Task: estimate the SevenNet-l3i5 (machine-learned potential) result for phosphorus substituting for oxygen in magnesium oxide (R-3m) (biaxial ε∥ = -2.4% on (111), doping level 1/16).
Answer: substitution energy 8.28 eV

Task: estimate the PBE+D3(BJ) result for chlorine substituting for tellurium (site 1 of 3) in ordered PtSe1.25Te0.75 (P3m1) (1 out of 9).
Answer: substitution energy 0.41 eV

Task: estimate the PET-OMat-S (machine-learned potential) result for P substituting for As (5-fold site) in HfZrAs3Se (Cmm2) (under +3% of biaxial strain in the (110) plane (on the ordered crystal's own axes), 1 in 12).
Answer: substitution energy -0.06 eV

Task: estimate the DFT-PBE result for boron substituting for carbon (next to 4 Ti and 2 W) in WTi5C6 (tungsten titanium carbide) (P-1) (1 out of 18) (remark: doubtful: it includes the strain energy of another functional's geometry).
Answer: substitution energy 0.44 eV

Task: estimate the PET-OMat-S+D3(BJ) (machine-learned potential) result for lead substituting for antimony (site 2 of 2) in a sheet of ordered Sb2S1.5Te1.5 (1 out of 8).
Answer: substitution energy -0.37 eV

Q: What does DFT (LDA) give for Pb substituting for In in InGa3Se3S (P3m1) (1 in 4) (remark: doubtful: it includes the strain energy of another functional's geometry)?
A: The substitution energy is 1.62 eV.

Q: What does DFT-r2SCAN give for cadmium substituting for indium in ordered Sc0.6In0.4N (C2/m) (1 out of 6)?
A: The substitution energy is 1.82 eV.

Task: estimate the MACE-MPA-0 (machine-learned potential) result for gold substituting for magnesium in MgZn2O3 (magnesium zinc oxide) (P3m1) (+0.75% equibiaxial strain in (0001) ∥ cubic {111}, replacing 1 in every 4).
Answer: substitution energy 6.46 eV

Q: What does PBE+D3 give for Ge substituting for As in a sheet of BAs (1 in 16) (remark: doubtful: it includes the strain energy of another functional's geometry)?
A: The substitution energy is 0.94 eV.

Q: What does DFT-r2SCAN give for Bi substituting for Te (next to 3 Ti) in a sheet of TiPtSe2Te2 (1 in 8)?
A: The substitution energy is 1.33 eV.

Task: estimate the MACE-MPA-0 (machine-learned potential) result for sulfur substituting for arsenic in chalcopyrite zinc germanium arsenide (I-42d) (1 out of 16).
Answer: substitution energy -0.25 eV

Task: estimate the r2SCAN+rVV10 result for molybdenum substituting for titanium in TiHfCN (I-4m2) (1 out of 8) (remark: doubtful: it includes the strain energy of another functional's geometry).
Answer: substitution energy 2.48 eV

Q: What does DFT-PBE give for germanium substituting for silicon in β-silicon nitride (1 out of 12)?
A: The substitution energy is 2.57 eV.

Q: What does DFT-PBEsol give for germanium substituting for nitrogen in soda niter (sodium nitrate) (1 out of 6)?
A: The substitution energy is 0.21 eV.

Task: estimate the DFT-PBE result for nitrogen substituting for carbon (site 3 of 5) in ordered Sn0.2Si0.8C (P3m1) (1 out of 20) (remark: doubtful: it includes the strain energy of another functional's geometry).
Answer: substitution energy -0.11 eV

Task: estimate the PBE+D3(BJ) result for chlorine substituting for tellurium (site 2 of 4) in Sb2SeTe2 (P1) (1 out of 12) (remark: doubtful).
Answer: substitution energy -0.54 eV